Computed values

Within HSE, Mg on Ga's site next to Mg on Ga's site in beta-Ga2O3 in C2/m (charge +1, spin 3/2, on the Ga site with 6 O at a mean 2.00 Å and the Ga site with 6 O at a mean 2.00 Å, about C1 symmetry, nucleus: Mg with 6 O at 2.01 to 2.15 Å, part of the defect, 3.58 Å from the atom with the most spin) is found to have a quadrupole coupling eQVzz/h of ²⁵Mg of -4.74 MHz, a field-gradient asymmetry η of 0.54, a net spin on the atom (in its Voronoi cell) of -0.003 electrons, a net s spin on the atom (in its PAW sphere) of -0.001 electrons and a net p spin on the atom (in its PAW sphere) of -0.001 electrons. Within HSE06-D3(BJ)//r2SCAN+rVV10, the etch step (*NH)SiF3 + HCl(g) → *NH2 + SiClF3(g) (HCl breaking the last Si-N back bond) on α-cristobalite SiO2(101) surface with 4.9 single silanols/nm² (in-plane cell area of 1.63 nm²) (remark: not checked against measurements; the reference surface relaxed to a lower form) is found to have an adsorption energy before reaction (negative if bound) of -0.41 eV, a reaction energy (from the separated reactants to the separated products) of 0.04 eV, a reaction energy (from the separated reactants to the adsorbed products, before desorption) of -0.28 eV and a desorption energy of the gaseous product of 0.32 eV. Randomly placed Ni atoms on Ta sites in Ta in Im-3m, cubic (defect-to-lattice-site ratio 12.0:100) was studied in LDA on PBEsol geometries, where its density of states at the Fermi level equals 1.0 states/(eV atom). Within r2SCAN+rVV10, the reaction Ga(CH3)3(g) → Ga(CH3)2* + CH3* (dissociative adsorption; Ga(CH3)2 goes to the N atom and CH3 to the Ga atom) at two top atoms that face each other across a trough (bare Ga and bare N) on clean GaN (10-10) (surface supercell of 1.32 nm²) is found to have a length of the new Ga-N bond in the product of 1.95 Å and a length of the new C-Ga bond in the product of 1.99 Å.